## LaIrSn2 (space group Immm, No. 71)
r2SCAN results
DOS at E_F: 0.38 per eV per atom